Computed values

1. Ti<sub>2</sub>AgNiAl<sub>2</sub> in P-6m2: DFT (LDA) DOS near E<sub>F</sub> (about ±0.2 eV) 0.883 states/eV per atom
2. LuAl in Pm-3m, +1.6% uniaxial strain along [001], other dimensions held: SCAN+rVV10 DOS near E<sub>F</sub> (about ±0.2 eV) 0.371 states/eV per atom, ⟨v<sub>F</sub>⟩ 6.766 10⁵ m/s, energy relative to the unstrained structure 2.050 meV/atom, uniaxial stress (tension positive) 2.237 GPa
3. BaN2 in I4/mmm: MS-B86bl DOS near E<sub>F</sub> (about ±0.2 eV) 0.584 states/eV per atom, ⟨v<sub>F</sub>⟩ 5.204 10⁵ m/s
4. MnGaGe in P4/nmm, -3.6% biaxial strain in the (100) plane, other dimensions held: DFT-PBEsol DOS near E<sub>F</sub> (about ±0.2 eV) 0.601 states/eV per atom, near-E<sub>F</sub> spin polarization -64.12 %, largest on-site spin moment 1.595 μ_B, energy relative to the unstrained structure 39.37 meV/atom, ⟨σ<sub>∥</sub>⟩ (tension positive) -13.76 GPa; vs experiment: unstrained MnGaGe (Cu2Sb type, P4/nmm): ordered moment 1.66 μB (for Mn, M(I) site)
5. Y<sub>3</sub>LiAl<sub>3</sub>Ge<sub>2</sub> in P-62m: DFT-HSE06 DOS near E<sub>F</sub> (about ±0.2 eV) 0.323 states/eV per atom
6. Pb<sub>2</sub>CdSnTe<sub>4</sub> in P4mm, -0.8% biaxial strain in the (110) plane: DFT-HSE06 DOS near E<sub>F</sub> (about ±0.2 eV) 0.045 states/eV per atom, energy relative to the unstrained structure 1.561 meV/atom, ⟨σ<sub>∥</sub>⟩ (tension positive) -0.971 GPa
7. TiFe2Co2Au in Imm2, +2% biaxial strain in the (001) plane: DFT-PBEsol (remark: doubtful) DOS near E<sub>F</sub> (about ±0.2 eV) 0.787 states/eV per atom, near-E<sub>F</sub> spin polarization -37.03 %, largest on-site spin moment 2.210 μ_B, energy relative to the unstrained structure 9.492 meV/atom, ⟨σ<sub>∥</sub>⟩ (tension positive) 5.923 GPa
8. La<sub>2</sub>GaTe in R-3m: vdW-DF3-opt1 DOS near E<sub>F</sub> (about ±0.2 eV) 0.692 states/eV per atom, ⟨v<sub>F</sub>⟩ 3.348 10⁵ m/s